Calculated properties

C2H2_ad → 2 CH_ad on Mo(111) by rev-vdW-DF2 (remark: this method missed its lab check; the saddle has no imaginary mode on a rigid slab) -> activation barrier from the adsorbed reactant 1.01 eV, energy of the transition state relative to the gas-phase reactant -2.47 eV
Ti-substituted R3m InGaZnO4 (Zn-site fraction 6.25%, dopant density 7.7×10²⁰ cm⁻³), host crystal with unmixed Ga and Zn layers at its undoped r2SCAN lattice constants, regularly spaced neutral dopants, without spin-orbit effects by r2SCAN (remark: not checked against measurements) -> Fermi level above the conduction band edge (undoped host with as many electrons in rigid bands) 1.415 eV, density of states at the Fermi level (undoped host with as many electrons in rigid bands) 2.2e+21 per eV per cm³
the gas-phase ion-pair formation e⁻ + GeCl2(OMe) → GeCl2⁻ + OCH3⁺ (rearranged) + e⁻ by B2GP-PLYP-D3(BJ)//ωB97X-D3(BJ) (remark: not checked against measurements) -> thermochemical threshold energy at 0 K 7.50 eV
cleavage of the GaH2(C2H4)–H bond in gas-phase GaH3(C2H4) by PBE0-D3(BJ)//ωB97X-D3(BJ) (remark: not checked against measurements) -> bond dissociation energy at 0 K 2.74 eV
isolated C⁰–Ti⁰ atom pair, lowest-energy state found, with respect to the isolated atoms by scalar-relativistic CCSD(T) (remark: not checked against measurements) -> interaction energy (0.8 Å apart) 59.71 eV, interaction energy (0.9 Å apart) 32.68 eV, interaction energy (1 Å apart) 17.04 eV, interaction energy (1.1 Å apart) 7.882 eV, interaction energy (1.2 Å apart) 2.562 eV, interaction energy (1.3 Å apart) -0.555 eV
isolated slab with 8 metal-atom layers built from bulk P42/nmc HfO2 in the (112) orientation, indices based on a 3.6 × 3.6 × 5.2 Å unit cell, +3% in-plane biaxial strain, no adsorbates by r2SCAN+rVV10 (remark: this method missed its lab check; the film left that phase as it relaxed, and what it became depends on the search) -> change from the bulk in the spacing between cation layers 1 and 2 (counted from the surface, mean of both faces) 34.7 %, change from the bulk in the spacing between cation layers 2 and 3 (counted from the surface, mean of both faces) -22.2 %, change from the bulk in the spacing between cation layers 3 and 4 (counted from the surface, mean of both faces) 35.3 %, change from the bulk in the spacing between cation layers 4 and 5 (counted from the surface, mean of both faces) -21.1 %
loss of OH from VO2(OH) to give VO2 in the gas phase by ωB97M-V//ωB97X-D3(BJ) (remark: not checked against measurements; unsure, as CCSD(T) disagrees) -> bond dissociation energy at 0 K 4.46 eV
methylated a-SiO2 representing SiOCH, with surface densities of 2.8 nm⁻² for Si-CH3 and 1.4 nm⁻² for OH, reaction BuPO3H2 → O2P(OH)Bu* + H* (by O-H scission, opening one of the surface's Si-O bonds; BuPO3H2 = butylphosphonic acid), 1.45 nm² slab cell, gas phase at 10 Pa by transition-state theory on ωB97M-V//r2SCAN+rVV10 (remark: r2SCAN+rVV10 missed its lab check on sticking probabilities; a lower path may exist; one patch of a glass that a learned potential made; the slab may have a lower form; with estimated vibrations) -> log10 of the rate constant of the reaction from the adsorbed state in s⁻¹ (250 °C) -3.9
β-Si3N4, P incorporated on the N sublattice (P_N), 6h N site, charge +1, 1 unpaired electron by r2SCAN -> on-site force constant of P (softest direction) 2.2 eV/Å², on-site force constant of P (intermediate direction) 29.9 eV/Å², on-site force constant of P (stiffest direction) 34.9 eV/Å²
amorphous In-Ga oxide (In:Ga = 1:1), O atom (bonded to 2 In and 1 Ga; 2.53 Å from the defect) at an O vacancy (charge 0; the missing O was bonded to 2 In and 1 Ga; nearest metals Ga at 1.5 Å, In at 1.7 Å, In at 2.7 Å, Ga at 3.1 Å and Ga at 3.2 Å) by r2SCAN (remark: such values missed their lab check; a learned potential made the glass) -> quadrupole coupling C_Q of ¹⁷O 5.84 MHz, field-gradient asymmetry η 0.11
reactant complex of the gas-phase reaction Mo(MeCp)(CO)2(NO) + Si(OH)(NH2)3 → Mo(OSi(NH2)3)(CO)2(NO) + MeCpH, singlet; second reactant: a molecular model of a silanol on nitride; surface modeled: silicon nitride; MeCpH: 1-methylcyclopentadiene by PBE0-D3(BJ)//ωB97X-D3(BJ) (remark: not checked against measurements) -> enthalpy at 298 K relative to the separated reactants -27.7 kJ/mol
gaseous InHBr2⁺, doublet, cation of: dibromohydridoindium by ωB97X-D3(BJ) -> harmonic wavenumber (mode 1 of 6 in ascending order) 136 cm-1, harmonic wavenumber (mode 2 of 6 in ascending order) 159 cm-1, harmonic wavenumber (mode 3 of 6 in ascending order) 281 cm-1, harmonic wavenumber (mode 4 of 6 in ascending order) 393 cm-1, harmonic wavenumber (mode 5 of 6 in ascending order) 397 cm-1, harmonic wavenumber (mode 6 of 6 in ascending order) 2044 cm-1
V_Si near the 4H-SiC/SiO2 interface, SiO2 on both polar faces, 0.7 Å into the 4H-SiC from interface 1, the Si face, (0001), of 4H-SiC against SiO2, at a site bonded to 3 C + 1 O by HSE06 (remark: one site in one model; one charge is only metastable; not converged with the cell's size; this method missed its lab check) -> transition level above valence band of 4H-SiC (-3/-4) 3.45 eV, transition level below conduction band of 4H-SiC (-3/-4) -0.32 eV, transition level above valence band of amorphous SiO2 (-3/-4) 5.63 eV, transition level below conduction band of amorphous SiO2 (-3/-4) 1.84 eV
amorphous indium gallium zinc oxide with an atomic ratio of In:Ga:Zn = 2:1:1, O atom (neighbours In at 2.06 Å (which has 5 O), In at 2.13 Å (6 O), In at 2.15 Å (5 O); 2.97 Å from the defect) at an O vacancy (charge +2; the missing O was bonded to 1 In and 2 Ga; nearest metals In at 2.1 Å, Ga at 2.6 Å, Ga at 2.7 Å, Zn at 3.2 Å and In at 3.3 Å) by LAK on r2SCAN geometries (remark: such values missed their lab check; a learned potential made the glass; the sign means little, as η is near 1) -> quadrupole coupling C_Q of ¹⁷O 4.83 MHz, field-gradient asymmetry η 0.98
the aqueous cleavage of the Ge-O bond of Ge(OH)3-OH by HF, 3 further explicit waters, etchant at 1 mol/L, associative path by r2SCAN-D4/SMD//B3LYP-D4 (remark: this method missed its lab check) -> Gibbs energy barrier at 25 °C (largest rise from the reactants or any minimum reached first) 28.5 kJ/mol, log10 of the Eyring rate per bond in s⁻¹ (25 °C, 1 mol/L of etchant) 7.8
adsorbed AlCl3 on bare amorphous InGaZnO4, molecular adsorption, coverage 0.86 nm⁻² by RPBE-D3//r2SCAN+rVV10 (remark: not checked against measurements; one small patch, and a learned potential made the glass; counts from the monomer, though the vapour can be largely dimers) -> adsorption energy (negative if bound) -3.04 eV